First-principles data

With MS1, we obtain for the (1 1 0) face of FeCoAl2 [Fm-3m, #225] (10.0 Å thin film) (remark: doubtful) an average DOS within approximately ±0.2 eV of the Fermi level of 0.409 states/eV per atom, a spin polarisation of the electronic states near the Fermi level of -8.38 % and a maximum local spin moment of 2.319 μB.
Calculations on a Va(O)^{0} center in CdTiTeO6 [P312, #149] (27-atom simulation cell, with respect to the elemental phases) with DFT-LDA (remark: doubtful: it includes the strain energy of another functional's geometry) yield a formation enthalpy of 2.9 eV.
Calculations on the (0 1 0) face of delta-manganese orthogermanate (13.9 Å thin film) with r2SCAN meta-GGA (remark: not the ground state) yield an IP of 4.3 eV.
With GGA-PBEsol, we obtain for a Va(Pt)^{0} center (site 3 of 4) in Ca2Pt7CuP3 [I-4m2, #119] (26-site supercell) an average DOS within approximately ±0.4 eV of the Fermi level of 0.427 states/eV per atom.
Calculations on the (1 0 0) face of YAgS2 [P2/m, #10] (19.4 Å thin film) with r2SCAN meta-GGA yield a computed Eg of 2.4 eV.
Calculations on V substituting for Cr in K2Cr2O7 [C2/c] (1 in 8) with HSE06 hybrid DFT yield an a of 13.32 Å, a lattice parameter b of 7.534 Å, a lattice constant c of 7.508 Å, a ⟨d⟩ from the doped site to its 4 NNs of 1.711 Å and a relative variation of the volume per atom of 0.909 %.
With WC, we obtain for Ca2Hf3ZrIr4 [C222, #21] (remark: doubtful: it includes the strain energy of another functional's geometry) a CaHf2Ir2–CaZr2Ir2 mixing energy (I4/mmm endmembers as reference) of 0.112 meV/atom.
Calculations on the (11-20) face of V4N2PAs [P-6m2, #187] (4.5 Å thin film) with optB88-vdW (remark: doubtful: it includes the strain energy of another functional's geometry) yield a surface formation energy of 1.8 J m⁻².